magnesium–platinum neutral-atom pair in isolation, ΔE = E_pair − ΣE_atom, lowest electronic state identified
functional: scalar-relativistic MP2
remark: not checked against measurements; lacks spin-orbit coupling, which matters here
potential energy of interaction with the atoms 1.6 Å apart: 5.471 eV
potential energy of interaction with the atoms 1.8 Å apart: 0.327 eV
potential energy of interaction with the atoms 2 Å apart: -1.751 eV

niobium–cesium neutral-atom pair in isolation, ΔE = E_pair − ΣE_atom, lowest electronic state identified
functional: scalar-relativistic Hartree-Fock
remark: not checked against measurements
potential energy of interaction with the atoms 2.4 Å apart: 2.118 eV
potential energy of interaction with the atoms 2.6 Å apart: 1.252 eV
potential energy of interaction with the atoms 2.8 Å apart: 0.818 eV

tungsten–iridium neutral-atom pair in isolation, ΔE = E_pair − ΣE_atom, lowest electronic state identified
functional: scalar-relativistic Hartree-Fock
remark: not checked against measurements
potential energy of interaction with the atoms 0.45 Å apart: 7512.1 eV
potential energy of interaction with the atoms 0.5 Å apart: 5284.4 eV
potential energy of interaction with the atoms 0.6 Å apart: 2662.6 eV
potential energy of interaction with the atoms 0.7 Å apart: 1450.2 eV
potential energy of interaction with the atoms 0.8 Å apart: 825.8 eV
potential energy of interaction with the atoms 0.9 Å apart: 483.3 eV

an isolated pair of neutral Si and Cs atoms, lowest electronic state found, relative to the separate atoms
functional: scalar-relativistic LDA
remark: not checked against measurements
potential energy of interaction with the atoms 0.25 Å apart: 8065.9 eV
potential energy of interaction with the atoms 0.3 Å apart: 5375.6 eV
potential energy of interaction with the atoms 0.35 Å apart: 3680.9 eV
potential energy of interaction with the atoms 0.4 Å apart: 2579.9 eV
potential energy of interaction with the atoms 0.45 Å apart: 1868.6 eV
potential energy of interaction with the atoms 0.5 Å apart: 1397.8 eV

an isolated pair of neutral Li and Se atoms, lowest electronic state found, relative to the separate atoms
functional: scalar-relativistic Hartree-Fock
remark: not checked against measurements
potential energy of interaction with the atoms 1.4 Å apart: 4.965 eV
potential energy of interaction with the atoms 1.5 Å apart: 2.888 eV
potential energy of interaction with the atoms 1.6 Å apart: 1.426 eV
potential energy of interaction with the atoms 1.8 Å apart: -0.450 eV
potential energy of interaction with the atoms 2 Å apart: -1.477 eV

neon–rubidium neutral-atom pair in isolation, ΔE = E_pair − ΣE_atom, lowest electronic state identified
functional: scalar-relativistic LDA
remark: not checked against measurements
potential energy of interaction with the atoms 3 Å apart: -0.010 eV

magnesium–silver neutral-atom pair in isolation, ΔE = E_pair − ΣE_atom, lowest electronic state identified
functional: scalar-relativistic Hartree-Fock
remark: not checked against measurements
potential energy of interaction with the atoms 1.1 Å apart: 64.37 eV
potential energy of interaction with the atoms 1.2 Å apart: 41.36 eV
potential energy of interaction with the atoms 1.3 Å apart: 26.90 eV
potential energy of interaction with the atoms 1.4 Å apart: 17.78 eV
potential energy of interaction with the atoms 1.5 Å apart: 11.93 eV
potential energy of interaction with the atoms 1.6 Å apart: 8.085 eV

tin–osmium neutral-atom pair in isolation, ΔE = E_pair − ΣE_atom, lowest electronic state identified
functional: scalar-relativistic CCSD(T)
remark: not checked against measurements; lacks spin-orbit coupling, which matters here
potential energy of interaction with the atoms 1.8 Å apart: 6.913 eV
potential energy of interaction with the atoms 2 Å apart: 0.241 eV
potential energy of interaction with the atoms 2.2 Å apart: -2.259 eV

an isolated pair of neutral P and Cd atoms, lowest electronic state found, relative to the separate atoms
functional: scalar-relativistic MP2
remark: not checked against measurements; less sure, as one determinant describes the pair poorly
potential energy of interaction with the atoms 0.6 Å apart: 773.7 eV

an isolated pair of neutral Cr atoms, lowest electronic state found, relative to the separate atoms
functional: scalar-relativistic Hartree-Fock
remark: not checked against measurements
potential energy of interaction with the atoms 0.2 Å apart: 10723.6 eV
potential energy of interaction with the atoms 0.25 Å apart: 6574.7 eV
potential energy of interaction with the atoms 0.3 Å apart: 4204.0 eV
potential energy of interaction with the atoms 0.35 Å apart: 2818.8 eV
potential energy of interaction with the atoms 0.4 Å apart: 1980.3 eV
potential energy of interaction with the atoms 0.45 Å apart: 1446.8 eV

iridium–platinum neutral-atom pair in isolation, ΔE = E_pair − ΣE_atom, lowest electronic state identified
functional: scalar-relativistic Hartree-Fock
remark: not checked against measurements; lacks spin-orbit coupling, which matters here
potential energy of interaction with the atoms 1.8 Å apart: 7.467 eV
potential energy of interaction with the atoms 2 Å apart: 2.231 eV
potential energy of interaction with the atoms 2.2 Å apart: 0.422 eV

pair of neutral Au atoms in vacuum, ΔE = E_pair − ΣE_atom, lowest electronic state identified
functional: scalar-relativistic LDA
remark: not checked against measurements
potential energy of interaction with the atoms 0.45 Å apart: 8132.4 eV
potential energy of interaction with the atoms 0.5 Å apart: 5636.8 eV
potential energy of interaction with the atoms 0.6 Å apart: 2924.6 eV
potential energy of interaction with the atoms 0.7 Å apart: 1634.5 eV
potential energy of interaction with the atoms 0.8 Å apart: 952.5 eV
potential energy of interaction with the atoms 0.9 Å apart: 573.7 eV

pair of neutral Xe atoms in vacuum, ΔE = E_pair − ΣE_atom, lowest electronic state identified
functional: scalar-relativistic CCSD(T)
remark: the same calculation in r2SCAN missed its lab check on noble gases' repulsion below 80 eV
potential energy of interaction with the atoms 2.4 Å apart: 6.074 eV
potential energy of interaction with the atoms 2.6 Å apart: 3.461 eV
potential energy of interaction with the atoms 2.8 Å apart: 1.931 eV
potential energy of interaction with the atoms 3 Å apart: 1.049 eV
potential energy of interaction with the atoms 3.25 Å apart: 0.465 eV
potential energy of interaction with the atoms 3.5 Å apart: 0.189 eV

gallium–selenium neutral-atom pair in isolation, ΔE = E_pair − ΣE_atom, lowest electronic state identified
functional: scalar-relativistic MP2
remark: not checked against measurements
potential energy of interaction with the atoms 1.1 Å apart: 66.67 eV
potential energy of interaction with the atoms 1.2 Å apart: 41.70 eV
potential energy of interaction with the atoms 1.3 Å apart: 25.65 eV
potential energy of interaction with the atoms 1.4 Å apart: 15.08 eV
potential energy of interaction with the atoms 1.5 Å apart: 8.067 eV
potential energy of interaction with the atoms 1.6 Å apart: 3.454 eV

palladium–tungsten neutral-atom pair in isolation, ΔE = E_pair − ΣE_atom, lowest electronic state identified
functional: scalar-relativistic MP2
remark: not checked against measurements; lacks spin-orbit coupling, which matters here
potential energy of interaction with the atoms 1.8 Å apart: 1.271 eV
potential energy of interaction with the atoms 2 Å apart: -0.940 eV

helium–silicon neutral-atom pair in isolation, ΔE = E_pair − ΣE_atom, lowest electronic state identified
functional: scalar-relativistic MP2
remark: not checked against measurements
potential energy of interaction with the atoms 0.6 Å apart: 66.64 eV
potential energy of interaction with the atoms 0.7 Å apart: 39.57 eV
potential energy of interaction with the atoms 0.8 Å apart: 23.70 eV
potential energy of interaction with the atoms 0.9 Å apart: 14.38 eV
potential energy of interaction with the atoms 1 Å apart: 8.882 eV
potential energy of interaction with the atoms 1.1 Å apart: 5.632 eV

an isolated pair of neutral He and Tc atoms, lowest electronic state found, relative to the separate atoms
functional: scalar-relativistic LDA
remark: not checked against measurements
potential energy of interaction with the atoms 0.07 Å apart: 10159.0 eV
potential energy of interaction with the atoms 0.1 Å apart: 5922.6 eV
potential energy of interaction with the atoms 0.125 Å apart: 4094.2 eV
potential energy of interaction with the atoms 0.15 Å apart: 2965.3 eV
potential energy of interaction with the atoms 0.2 Å apart: 1730.9 eV
potential energy of interaction with the atoms 0.25 Å apart: 1123.0 eV

helium–rhodium neutral-atom pair in isolation, ΔE = E_pair − ΣE_atom, lowest electronic state identified
functional: scalar-relativistic PBE0
remark: not checked against measurements
potential energy of interaction with the atoms 2.2 Å apart: 0.218 eV
potential energy of interaction with the atoms 2.4 Å apart: 0.140 eV
potential energy of interaction with the atoms 2.6 Å apart: 0.088 eV
potential energy of interaction with the atoms 2.8 Å apart: 0.054 eV

niobium–osmium neutral-atom pair in isolation, ΔE = E_pair − ΣE_atom, lowest electronic state identified
functional: scalar-relativistic Hartree-Fock
remark: not checked against measurements; lacks spin-orbit coupling, which matters here
potential energy of interaction with the atoms 1.8 Å apart: 3.778 eV
potential energy of interaction with the atoms 2 Å apart: 1.238 eV

chlorine–titanium neutral-atom pair in isolation, ΔE = E_pair − ΣE_atom, lowest electronic state identified
functional: scalar-relativistic CCSD(T)
remark: not checked against measurements
potential energy of interaction with the atoms 0.5 Å apart: 822.8 eV
potential energy of interaction with the atoms 0.6 Å apart: 494.1 eV
potential energy of interaction with the atoms 0.7 Å apart: 311.9 eV
potential energy of interaction with the atoms 0.8 Å apart: 191.7 eV
potential energy of interaction with the atoms 0.9 Å apart: 117.0 eV
potential energy of interaction with the atoms 1 Å apart: 74.40 eV

iron–indium neutral-atom pair in isolation, ΔE = E_pair − ΣE_atom, lowest electronic state identified
functional: scalar-relativistic Hartree-Fock
remark: not checked against measurements
potential energy of interaction with the atoms 0.7 Å apart: 607.6 eV
potential energy of interaction with the atoms 0.8 Å apart: 370.6 eV
potential energy of interaction with the atoms 0.9 Å apart: 238.7 eV
potential energy of interaction with the atoms 1 Å apart: 156.8 eV
potential energy of interaction with the atoms 1.1 Å apart: 104.9 eV
potential energy of interaction with the atoms 1.2 Å apart: 71.29 eV

rubidium–lead neutral-atom pair in isolation, ΔE = E_pair − ΣE_atom, lowest electronic state identified
functional: scalar-relativistic LDA
remark: not checked against measurements
potential energy of interaction with the atoms 0.8 Å apart: 698.1 eV
potential energy of interaction with the atoms 0.9 Å apart: 432.6 eV
potential energy of interaction with the atoms 1 Å apart: 275.1 eV

iron–iridium neutral-atom pair in isolation, ΔE = E_pair − ΣE_atom, lowest electronic state identified
functional: scalar-relativistic CCSD(T)
remark: not checked against measurements; lacks spin-orbit coupling, which matters here
potential energy of interaction with the atoms 1 Å apart: 139.5 eV
potential energy of interaction with the atoms 1.1 Å apart: 82.63 eV
potential energy of interaction with the atoms 1.2 Å apart: 48.56 eV
potential energy of interaction with the atoms 1.3 Å apart: 28.22 eV
potential energy of interaction with the atoms 1.4 Å apart: 16.19 eV
potential energy of interaction with the atoms 1.5 Å apart: 9.630 eV

boron–sulfur neutral-atom pair in isolation, ΔE = E_pair − ΣE_atom, lowest electronic state identified
functional: scalar-relativistic ωB97M-V
remark: not checked against measurements
potential energy of interaction with the atoms 1.3 Å apart: -2.350 eV
potential energy of interaction with the atoms 1.4 Å apart: -4.531 eV

boron–hafnium neutral-atom pair in isolation, ΔE = E_pair − ΣE_atom, lowest electronic state identified
functional: scalar-relativistic PBE0
remark: not checked against measurements
potential energy of interaction with the atoms 0.15 Å apart: 10613.0 eV
potential energy of interaction with the atoms 0.2 Å apart: 5843.7 eV
potential energy of interaction with the atoms 0.25 Å apart: 3540.0 eV
potential energy of interaction with the atoms 0.3 Å apart: 2302.9 eV
potential energy of interaction with the atoms 0.35 Å apart: 1561.8 eV
potential energy of interaction with the atoms 0.4 Å apart: 1085.6 eV

an isolated pair of neutral Be and Ge atoms, lowest electronic state found, relative to the separate atoms
functional: scalar-relativistic MP2
remark: not checked against measurements
potential energy of interaction with the atoms 0.1 Å apart: 8994.5 eV
potential energy of interaction with the atoms 0.125 Å apart: 6249.6 eV
potential energy of interaction with the atoms 0.15 Å apart: 4529.1 eV
potential energy of interaction with the atoms 0.2 Å apart: 2573.3 eV
potential energy of interaction with the atoms 0.25 Å apart: 1587.3 eV
potential energy of interaction with the atoms 0.3 Å apart: 1050.7 eV

krypton–cadmium neutral-atom pair in isolation, ΔE = E_pair − ΣE_atom, lowest electronic state identified
functional: scalar-relativistic r²SCAN
remark: not checked against measurements
potential energy of interaction with the atoms 3.5 Å apart: 0.040 eV

an isolated pair of neutral Zr and Sn atoms, lowest electronic state found, relative to the separate atoms
functional: scalar-relativistic r²SCAN
remark: not checked against measurements; r2SCAN's free Zr atom has a configuration that isn't the lowest in CCSD(T)
potential energy of interaction with the atoms 1.8 Å apart: 8.605 eV
potential energy of interaction with the atoms 2 Å apart: 2.501 eV
potential energy of interaction with the atoms 2.2 Å apart: -0.347 eV
potential energy of interaction with the atoms 2.4 Å apart: -1.518 eV

xenon–mercury neutral-atom pair in isolation, ΔE = E_pair − ΣE_atom, lowest electronic state identified
functional: scalar-relativistic PBE0
remark: not checked against measurements
potential energy of interaction with the atoms 1.5 Å apart: 48.00 eV
potential energy of interaction with the atoms 1.6 Å apart: 33.32 eV
potential energy of interaction with the atoms 1.8 Å apart: 16.58 eV
potential energy of interaction with the atoms 2 Å apart: 8.598 eV
potential energy of interaction with the atoms 2.2 Å apart: 4.631 eV
potential energy of interaction with the atoms 2.4 Å apart: 2.561 eV

pair of neutral Sr atoms in vacuum, ΔE = E_pair − ΣE_atom, lowest electronic state identified
functional: scalar-relativistic PBE0
remark: not checked against measurements
potential energy of interaction with the atoms 0.3 Å apart: 9118.8 eV
potential energy of interaction with the atoms 0.35 Å apart: 6093.4 eV
potential energy of interaction with the atoms 0.4 Å apart: 4249.0 eV
potential energy of interaction with the atoms 0.45 Å apart: 3100.5 eV
potential energy of interaction with the atoms 0.5 Å apart: 2264.2 eV
potential energy of interaction with the atoms 0.6 Å apart: 1222.1 eV

sodium–silicon neutral-atom pair in isolation, ΔE = E_pair − ΣE_atom, lowest electronic state identified
functional: scalar-relativistic PBE0
remark: not checked against measurements
potential energy of interaction with the atoms 0.1 Å apart: 11448.6 eV
potential energy of interaction with the atoms 0.125 Å apart: 8040.0 eV
potential energy of interaction with the atoms 0.15 Å apart: 5940.7 eV
potential energy of interaction with the atoms 0.2 Å apart: 3532.6 eV
potential energy of interaction with the atoms 0.25 Å apart: 2232.7 eV
potential energy of interaction with the atoms 0.3 Å apart: 1478.2 eV

pair of neutral Na atoms in vacuum, ΔE = E_pair − ΣE_atom, lowest electronic state identified
functional: scalar-relativistic ωB97M-V
remark: not checked against measurements
potential energy of interaction with the atoms 2.4 Å apart: -0.451 eV
potential energy of interaction with the atoms 2.6 Å apart: -0.647 eV